DFT (r2SCAN) predicts that cubic La$_3$GaN (Pm-3m, #221) has a calculated band gap of 0.00 eV.
r2SCAN+U gives orthorhombic Mo$_2$O(PO$_4$)$_2$ (Pnma, #62) a shear modulus of 38 GPa and a Young's modulus of 97 GPa.